DFT results

formula & symmetry & case & method & remark & effective activation energy for diffusion along a via the Ti antisite-vacancy pair at 300 °C (formation + migration) [eV] \\
\hline
titanium monosilicide & Pnma, no. 62 & Ti excess of 0.2 at.% & r²SCAN + dilute-defect thermodynamics & this method missed its lab check on diffusion in compounds; a lower path may exist; uses lower magnetic states in which it wasn't relaxed & 3.09 \\